Calculated properties

[DD-r2SCAN] β-Ga2O3 in C2/m, Li on Ga's site next to Zn on Ga's site, in its lowest form at each charge (remark: not checked against measurements): lowest eigenvalue of the elastic dipole tensor in charge state -1, with the Fermi level at the VBM (positive for lattice expansion) = 0.7 eV, second-largest principal value of the elastic dipole tensor P_ij at q = -1 with the Fermi level at the valence band edge (positive sign for expansion) = 6.6 eV, most positive principal value of the elastic dipole tensor for charge state -1, Fermi level pinned at the VBM (positive for an expansive defect) = 14.6 eV
[DD-r2SCAN] ferroelectric orthorhombic HfO₂, pair made of Sr at the Hf position and an O vacancy defect, in its lowest form at each charge (remark: the supercell may bias an open shell's anisotropy; not checked against measurements): lowest eigenvalue of the elastic dipole tensor in charge state -1, with the Fermi level at the VBM (positive for lattice expansion) = 10.5 eV, second-largest principal value of the elastic dipole tensor P_ij at q = -1 with the Fermi level at the valence band edge (positive sign for expansion) = 14.3 eV, most positive principal value of the elastic dipole tensor for charge state -1, Fermi level pinned at the VBM (positive for an expansive defect) = 16.5 eV
[r2SCAN] α-BeO, pair made of Zn at the Be position and a Be vacancy defect, in the lowest form on its migration path (remark: a rival form or path lies close; not checked against measurements): lowest eigenvalue of the elastic dipole tensor in charge state -2, with the Fermi level at the VBM (positive for lattice expansion) = 8.7 eV, second-largest principal value of the elastic dipole tensor P_ij at q = -2 with the Fermi level at the valence band edge (positive sign for expansion) = 23.9 eV, most positive principal value of the elastic dipole tensor for charge state -2, Fermi level pinned at the VBM (positive for an expansive defect) = 24.8 eV
[DD-r2SCAN] c-Si, pair made of substitutional Au and the Fe interstitial, in its lowest form at each charge (remark: the spin is unsure): lowest eigenvalue of the elastic dipole tensor in charge state -1, with the Fermi level at the VBM (positive for lattice expansion) = 2.1 eV, second-largest principal value of the elastic dipole tensor P_ij at q = -1 with the Fermi level at the valence band edge (positive sign for expansion) = 5.0 eV, most positive principal value of the elastic dipole tensor for charge state -1, Fermi level pinned at the VBM (positive for an expansive defect) = 7.2 eV